Computed values

| Crystal | Case | Functional | Remark | E_t − E_V (+2/0, m-HfO2) [eV] |
|---|---|---|---|---|
| oxygen vacancy with 2 incorporated hydrogen atoms near the interface of monoclinic HfO2(001) on amorphous SiO2 | 2.0 Å into the amorphous SiO2 from interface 1 | HISS | one site in one model; the same calculation in HSE06 missed its lab check | 4.77 |